Calculated properties

compound; space group; case; functional; remark; change in the work function from the clean surface's [eV]
Cu; Fm-3m; adsorbed atomic H on the (100) surface, unreconstructed, with the step along [011], on the vicinal (9 -1 1) surface with terraces 11.4 Å wide, one H per 7.6 Å of step, with H at the step, bonded to 2 Cu of the step's edge and 1 Cu of the step's foot; PBEsol; converged only to about 0.04 eV; 0.02
Pd; Fm3̄m, no. 225; Cd impurity on the (111) surface, unreconstructed vicinal (332), close-packed B-type steps (triangular microfacet), terrace width 12.7 Å, one Cd per 8.2 Å of step length, Cd adatom at an hcp terrace site; PBEsol; converged only to about 0.04 eV; -0.47
Ni; Fm-3m; solute Ag on the (111) surface, unreconstructed, with the A step (close-packed, with a square microfacet), on the vicinal (557) surface with terraces 12.0 Å wide, one Ag per 7.3 Å of step, with Ag in place of a step-edge Ni atom; PBEsol; converged only to about 0.04 eV; -0.06
Ru; P6₃/mmc, no. 194; Si impurity on the (0001) surface, Si substituting for a surface Ru atom at the foot of the close-packed A step (square microfacet), one per 8.1 Å of step, unreconstructed vicinal (011̄9) surface, alternating A and B steps, mean terrace width 10.5 Å; PBEsol; converged only to about 0.04 eV; -0.02